Calculated properties

When LaPt5 on Ga2AsSb(001) is calculated with r2SCAN with HSE06 band edges (remark: this method failed its lab check), the Schottky barrier height for electrons is 0.19 eV and the Schottky barrier height for holes is 0.22 eV.
We ran r2SCAN+rVV10 with HSE06 band edges on RuO2(100) (P4_2/mnm) on AlP(110) (F-43m) (remark: this method failed a lab check: a barrier's change between two metals on one substrate) and found that its Schottky barrier height for electrons is 1.17 eV and its Schottky barrier height for holes is 1.09 eV.
When YIr/AlGaN2(10-10) is calculated with r2SCAN with HSE06 band edges (remark: this method failed its lab check), the Schottky barrier height for electrons is 1.93 eV and the Schottky barrier height for holes is 2.26 eV.
We ran r2SCAN+rVV10 with HSE06 band edges on the 1L-InSe/Pt(110) interface (remark: this method failed a lab check: a barrier's change between two contacts, against spectra) and found that its Schottky barrier height for electrons is 0.605 eV and its Schottky barrier height for holes is 1.807 eV.
When Nb3Ga2/O-terminated diamond(110) is calculated with r2SCAN with HSE06 band edges (remark: this method failed its lab check), the Schottky barrier height for electrons is 3.21 eV and the Schottky barrier height for holes is 2.08 eV.
We ran r2SCAN with HSE06 band edges on TiSi/Si(001), with P segregation (remark: this method failed its lab check) and found that its Schottky barrier height for electrons is 0.45 eV and its Schottky barrier height for holes is 0.66 eV.
When MgAg on 6H-SiC(0001) is calculated with r2SCAN with HSE06 band edges (remark: this method failed its lab check), the Schottky barrier height for electrons is 1.13 eV and the Schottky barrier height for holes is 1.78 eV.
We ran r2SCAN with HSE06 band edges on Cd/CdZnTe2(001) (remark: this method failed a lab check: a barrier's change between two contacts on one III–V crystal; this method failed a lab check: a barrier's change between two nitrides or other such compounds on Si or Ge) and found that its Schottky barrier height for electrons is 0.47 eV and its Schottky barrier height for holes is 1.01 eV.
When N_Si substitutional impurity at the TiSi(111)∥Si(001) interface (impurity sheet density 1.12×10¹⁴ cm⁻²) is calculated with r2SCAN meta-GGA (remark: another sort of site lies lower; an idealized interface; this method failed its lab check), the electron barrier height is 0.45 eV and the hole barrier height is 0.33 eV.
We ran r2SCAN with HSE06 band edges on Ba/β-Ga2O3(001) (remark: this method failed its lab check) and found that its Schottky barrier height for electrons is -0.38 eV and its Schottky barrier height for holes is 4.56 eV.
When the Al3Sc(111)/LiF(001) (rock salt type) interface is calculated with r2SCAN+rVV10 with HSE06 band edges, the Schottky barrier height for electrons is 5.22 eV.
When P4/mmm FePt(001) on P-3m1 La2O2S(01-11) is calculated with r2SCAN+rVV10 with HSE06 band edges (remark: this method failed a lab check: a barrier's change between two metals on one substrate), the Schottky barrier height for electrons is 1.00 eV and the Schottky barrier height for holes is 3.08 eV.
When TiGa3/3C-SiC(001) is calculated with r2SCAN with HSE06 band edges (remark: this method failed its lab check), the Schottky barrier height for electrons is 0.30 eV and the Schottky barrier height for holes is 1.92 eV.
When amorphous Si3N4 on GaN is calculated with r2SCAN with hybrid band edges (remark: a learned potential made the glass; this method failed a lab check: barrier for electrons), the conduction band discontinuity (Si3N4 minus GaN) is 1.587 eV. In experiments on the interface of GaN with Si3N4, the conduction band offset is 2.5 eV (Si3N4's edge is the higher, MBE film, in situ XPS).
We ran r2SCAN with HSE06 band edges on Rh/In2AsP(001) (remark: this method failed a lab check: a barrier's change between two contacts on one III–V crystal; this method failed a lab check: a barrier's change between two nitrides or other such compounds on Si or Ge) and found that its Schottky barrier height for electrons is -0.12 eV and its Schottky barrier height for holes is 0.87 eV.
We ran r2SCAN+rVV10 with HSE06 band edges on Pnma HfSi(110) on I-42m Ag2ZnSnS4(001) (remark: this method failed a lab check: a barrier's change between two metals on one substrate) and found that its Schottky barrier height for electrons is 0.34 eV and its Schottky barrier height for holes is 0.98 eV.